With r2SCAN meta-GGA, we obtain for Y4B (yttrium boride) [R-3m, rhombohedral] an E_f of 0.00 eV/atom.